Simulation summary

We ran DFT (LDA) on HgAgCr4Se8 in F-43m (parallel (FM) spin order) and found that its maximum atom-resolved spin moment is 2.807 μ_B. When Ni3CrTe4 in R3m (parallel (FM) spin order) is calculated with HISS, the maximum atom-resolved spin moment is 3.353 μ_B. We ran HSE06+D3(BJ) on IrMnO4 in P2_1 (at the lattice parameters of MnCoO4) (remark: doubtful) and found that its maximum atom-resolved spin moment is 3.070 μ_B. We ran DFT (LDA) on ZrMnO3 in R3c (+0.75% equibiaxial strain in (0001)) and found that its maximum atom-resolved spin moment is 4.649 μ_B.